Computed values

orthorhombic Cu3TiO4 [Pnnm, orthorhombic] by r2SCAN+U => 3d-projected electron count per Cu site in the occupied bands 9.5, centroid of the occupied Cu 3d PDOS (E_VBM = 0) -2.63 eV, 3d-projected electron count per Ti site in the occupied bands 1.9, centroid of the occupied Ti 3d PDOS (E_VBM = 0) -4.47 eV, 2p-projected electron count per O site in the occupied bands 5.1, centroid of the occupied O 2p PDOS (E_VBM = 0) -3.99 eV
tetragonal Ti2RhAl [I4/mmm, tetragonal] by r2SCAN => 3d-projected electron count per Ti site in the occupied bands 2.9, band center ε_3d − E_F of occupied Ti states -1.50 eV, 4d-projected electron count per Rh site in the occupied bands 8.4, band center ε_4d − E_F of occupied Rh states -3.37 eV, 3p-projected electron count per Al site in the occupied bands 2.4, band center ε_3p − E_F of occupied Al states -3.07 eV
ZrRh4Pt7 [P-1] by r2SCAN => 4d-projected electron count per Zr site in the occupied bands 2.9, band center ε_4d − E_F of occupied Zr states -3.65 eV, 4d-projected electron count per Rh site in the occupied bands 8.2, band center ε_4d − E_F of occupied Rh states -2.68 eV, 5d-projected electron count per Pt site in the occupied bands 8.9, band center ε_5d − E_F of occupied Pt states -3.59 eV
Cs4Pb9 [P21/c] by r2SCAN => 5p-projected electron count per Cs site in the occupied bands 6.0, centroid of the occupied Cs 5p PDOS (E_VBM = 0) -10.02 eV, 6s-projected electron count per Pb site in the occupied bands 1.7, centroid of the occupied Pb 6s PDOS (E_VBM = 0) -7.81 eV, 6p-projected electron count per Pb site in the occupied bands 2.5, centroid of the occupied Pb 6p PDOS (E_VBM = 0) -1.67 eV
Rb2KHgF6 [P-1] by r2SCAN => 4p-projected electron count per Rb site in the occupied bands 6.0, centroid of the occupied Rb 4p PDOS (E_VBM = 0) -8.19 eV, 3p-projected electron count per K site in the occupied bands 6.0, centroid of the occupied K 3p PDOS (E_VBM = 0) -10.45 eV, 5d-projected electron count per Hg site in the occupied bands 9.5, centroid of the occupied Hg 5d PDOS (E_VBM = 0) -5.18 eV
tetragonal SrCu9Al4 [I4/mcm, tetragonal] by r2SCAN => 3d-projected electron count per Cu site in the occupied bands 9.7, band center ε_3d − E_F of occupied Cu states -3.29 eV, 3p-projected electron count per Al site in the occupied bands 2.8, band center ε_3p − E_F of occupied Al states -3.24 eV
cubic Ti3IrAl2N [Fd-3m, cubic] by r2SCAN => 2p-projected electron count per N site in the occupied bands 4.1, band center ε_2p − E_F of occupied N states -4.92 eV
rhombohedral HfP2S6 [R3, rhombohedral] by r2SCAN+rVV10 => 5d-projected electron count per Hf site in the occupied bands 2.6, 3p-projected electron count per P site in the occupied bands 2.9, 3p-projected electron count per S site in the occupied bands 4.5, centroid of the occupied S 3p PDOS (E_VBM = 0) -2.28 eV
triclinic C7H14ClNS2Sn [P-1, triclinic] by r2SCAN+rVV10 => 3p-projected electron count per Cl site in the occupied bands 5.6, centroid of the occupied Cl 3p PDOS (E_VBM = 0) -1.53 eV
triclinic Zn3(PO4)2 [P-1, triclinic] by r2SCAN => 3d-projected electron count per Zn site in the occupied bands 9.9, centroid of the occupied Zn 3d PDOS (E_VBM = 0) -4.33 eV, 3p-projected electron count per P site in the occupied bands 1.0, centroid of the occupied P 3p PDOS (E_VBM = 0) -5.45 eV, 2p-projected electron count per O site in the occupied bands 5.2, centroid of the occupied O 2p PDOS (E_VBM = 0) -3.26 eV
monoclinic Na3LiPu2O6 [C2/m, monoclinic] by r2SCAN+U => 6d-projected electron count per Pu site in the occupied bands 1.5, centroid of the occupied Pu 6d PDOS (E_VBM = 0) -3.40 eV, 5f-projected electron count per Pu site in the occupied bands 4.8, centroid of the occupied Pu 5f PDOS (E_VBM = 0) -1.18 eV, 2p-projected electron count per O site in the occupied bands 4.9, centroid of the occupied O 2p PDOS (E_VBM = 0) -2.63 eV
orthorhombic WNiRh2 [Pmmn, orthorhombic] by r2SCAN => 5d-projected electron count per W site in the occupied bands 4.8, band center ε_5d − E_F of occupied W states -3.43 eV, 3d-projected electron count per Ni site in the occupied bands 8.8, band center ε_3d − E_F of occupied Ni states -2.02 eV, 4d-projected electron count per Rh site in the occupied bands 8.2, band center ε_4d − E_F of occupied Rh states -3.35 eV
monoclinic SnI3Cl [P21, monoclinic] by r2SCAN+rVV10 => 5s-projected electron count per Sn site in the occupied bands 1.2, centroid of the occupied Sn 5s PDOS (E_VBM = 0) -7.91 eV, 5p-projected electron count per Sn site in the occupied bands 2.0, 5p-projected electron count per I site in the occupied bands 5.2, centroid of the occupied I 5p PDOS (E_VBM = 0) -1.35 eV, 3p-projected electron count per Cl site in the occupied bands 5.4
monoclinic C7H5AgN2 [P21/c, monoclinic] by r2SCAN+rVV10 => 4d-projected electron count per Ag site in the occupied bands 9.8, centroid of the occupied Ag 4d PDOS (E_VBM = 0) -2.57 eV, 2p-projected electron count per C site in the occupied bands 2.8, centroid of the occupied C 2p PDOS (E_VBM = 0) -5.21 eV, 2p-projected electron count per N site in the occupied bands 3.7, centroid of the occupied N 2p PDOS (E_VBM = 0) -4.84 eV
cubic TiNbCrMn [F-43m, cubic] by r2SCAN => 3d-projected electron count per Ti site in the occupied bands 2.9, band center ε_3d − E_F of occupied Ti states -1.73 eV, 4d-projected electron count per Nb site in the occupied bands 4.4, band center ε_4d − E_F of occupied Nb states -2.32 eV, 3d-projected electron count per Cr site in the occupied bands 5.2, band center ε_3d − E_F of occupied Cr states -1.79 eV
C-type Nd2O3 by r2SCAN => 5d-projected electron count per Nd site in the occupied bands 1.2, centroid of the occupied Nd 5d PDOS (E_VBM = 0) -1.69 eV, 2p-projected electron count per O site in the occupied bands 4.9, centroid of the occupied O 2p PDOS (E_VBM = 0) -1.13 eV